{"formula": "zinc-blende CdS", "case": "(001) plane strained biaxially by -1%", "xc": "DFT (PBE)", "lowest optical phonon at the zone centre (negative if imaginary) [cm⁻¹]": 218.8}
{"formula": "LiHgSnSb2", "sg": "P-4m2", "xc": "PET-OMat-S (machine-learned potential)", "lowest optical phonon at the zone centre (negative if imaginary) [cm⁻¹]": 25.72}
{"formula": "AlGaNP", "sg": "P6̄m2", "xc": "PET-OMAD-S (machine-learned potential)", "lowest optical phonon at the zone centre (negative if imaginary) [cm⁻¹]": -362.3}
{"formula": "HgCdTe₂", "sg": "P3m1", "case": "+2% equibiaxial strain in (0001), other strain components zero", "xc": "DFT (PBEsol)", "lowest optical phonon at the zone centre (negative if imaginary) [cm⁻¹]": 24.65}
{"formula": "Al₂Ga", "sg": "P3̄m1", "xc": "PET-OMat-S (machine-learned potential)", "lowest optical phonon at the zone centre (negative if imaginary) [cm⁻¹]": 60.41}
{"formula": "RuWSi", "sg": "P6̄2m", "xc": "DFT (PBEsol)", "lowest optical phonon at the zone centre (negative if imaginary) [cm⁻¹]": 95.99}
{"formula": "Pb₂SSe", "sg": "P4̄m2", "xc": "DFT (PBE)", "lowest optical phonon at the zone centre (negative if imaginary) [cm⁻¹]": 21.85}
{"formula": "Pt₂NCl", "sg": "P4̄m2", "xc": "PET-OMat-S (machine-learned potential)", "lowest optical phonon at the zone centre (negative if imaginary) [cm⁻¹]": 100.1}
{"formula": "SiCl₃", "sg": "C2/m", "xc": "r2SCAN+D3(BJ)", "lowest optical phonon at the zone centre (negative if imaginary) [cm⁻¹]": 28.97}
{"formula": "Mo₃WS₈", "sg": "P6̄m2", "xc": "GFN1-xTB (tight binding)", "remark": "doubtful: it relaxed to a cell whose proportions differ from the given one's by over 8%", "lowest optical phonon at the zone centre (negative if imaginary) [cm⁻¹]": 13.83}
{"formula": "TiPbO₂S", "sg": "P4/mmm", "case": "P = 5 GPa", "xc": "DFT (PBEsol)", "lowest optical phonon at the zone centre (negative if imaginary) [cm⁻¹]": -228.0}
{"formula": "TiCs₂Cl₆", "sg": "Fm3̄m", "xc": "PET-OMat-S+D3(BJ) (machine-learned potential)", "lowest optical phonon at the zone centre (negative if imaginary) [cm⁻¹]": 50.74}
{"formula": "Al₄RhCo₃", "sg": "Im3̄m", "xc": "PET-OMat-S (machine-learned potential)", "lowest optical phonon at the zone centre (negative if imaginary) [cm⁻¹]": 167.7}
{"formula": "Li2O", "sg": "Pn-3m", "xc": "SevenNet-l3i5 (machine-learned potential)", "lowest optical phonon at the zone centre (negative if imaginary) [cm⁻¹]": -63.59}
{"formula": "GaInCu₂O₄", "sg": "P3̄m1", "case": "(101̄0) plane strained biaxially by +1.6%", "xc": "PET-OMat-S (machine-learned potential)", "lowest optical phonon at the zone centre (negative if imaginary) [cm⁻¹]": 44.17}
{"formula": "In₄P₂AsSb", "sg": "R3m", "xc": "DFT (PBE)", "lowest optical phonon at the zone centre (negative if imaginary) [cm⁻¹]": 30.56}
{"formula": "InAuYMg", "sg": "F4̄3m", "xc": "PET-OMat-S (machine-learned potential)", "lowest optical phonon at the zone centre (negative if imaginary) [cm⁻¹]": 58.50}
{"formula": "Co₆WTa", "sg": "P4/mmm", "xc": "SevenNet-0 (machine-learned potential)", "lowest optical phonon at the zone centre (negative if imaginary) [cm⁻¹]": 83.40}
{"formula": "Ge3Si5", "sg": "Amm2", "case": "+1.5% biaxial strain in the (001) plane", "xc": "Tersoff (force field)", "lowest optical phonon at the zone centre (negative if imaginary) [cm⁻¹]": 123.4}
{"formula": "GaAlP2", "sg": "P3m1", "case": "-1% uniaxial strain along [11-20]", "xc": "r2SCAN meta-GGA", "lowest optical phonon at the zone centre (negative if imaginary) [cm⁻¹]": 96.21, "mean electronic relative permittivity": 8.306, "long-wavelength refractive index (mean over directions)": 2.882}
{"formula": "Ti4GeC3", "sg": "P-43m", "xc": "GFN1-xTB (tight binding)", "lowest optical phonon at the zone centre (negative if imaginary) [cm⁻¹]": 86.47}
{"formula": "anatase-type ZrO2", "sg": "I41/amd", "case": "+3% biaxial strain in the (001) plane, other dimensions held", "experiment": "unstrained ZrO2 (baddeleyite, P21/c): size of the birefringence 0.07 (greatest minus least index); unstrained ZrO2 (phase not stated): electronic permittivity 4.8 (from refractive index squared), refractive index 2.1 (at 633 nm)", "xc": "DFT (PBEsol)", "lowest optical phonon at the zone centre (negative if imaginary) [cm⁻¹]": 126.0, "mean electronic relative permittivity": 4.503, "long-wavelength refractive index (mean over directions)": 2.122, "birefringence (extraordinary less ordinary index)": -0.028}
{"formula": "InGaB2N4", "sg": "P3m1", "xc": "DFT (PBE)", "lowest optical phonon at the zone centre (negative if imaginary) [cm⁻¹]": 83.09}
{"formula": "WNbS₄", "sg": "P6̄m2", "case": "+4.5% equibiaxial strain in (0001), other strain components zero", "xc": "GFN1-xTB (tight binding)", "lowest optical phonon at the zone centre (negative if imaginary) [cm⁻¹]": 11.38}